Calculations on wurtzite cadmium sulfide [P63mc, hexagonal] with GGA-PBEsol yield an a of 4.125 Å and a c of 6.707 Å. When it is measured, a = 4.135 Å (300 K).